According to HSE06, Ba2CdCu (space group R3m) (on the lattice of Ba2AgCu) has a lowest optical phonon frequency at Γ (imaginary shown as negative) of 43.72 cm-1.